First-principles data

InGaZnO4 in P2/m, vanadium (V, which isn't a vacancy) on Ga's site, Ga and Zn ordered in rows, charge +1, spin 1/2, about Cs symmetry, nucleus: In with 6 O at 2.14 to 2.22 Å, 3.63 Å from the atom with the most spin, mean of 2 alike | DFT-HSE06 (remark: the isotropic part lacks core polarization) | isotropic hyperfine coupling constant a_iso for ¹¹⁵In 40.5 MHz | axial hyperfine parameter b for indium-115 (with A∥ = a + 2b) 2.14 MHz
bixbyite indium oxide, N substitutional on O paired with a N substitutional on O, charge +3, spin 1/2, about C1 symmetry, nucleus: In with 5 O at 2.09 to 2.20 Å and 1 N at 2.45 Å, 3.25 Å from the atom with the most spin | PBEsol on HSE06 geometries (remark: the isotropic part lacks core polarization) | isotropic hyperfine coupling constant a_iso for ¹¹⁵In 283 MHz | axial hyperfine parameter b for indium-115 (with A∥ = a + 2b) 18.5 MHz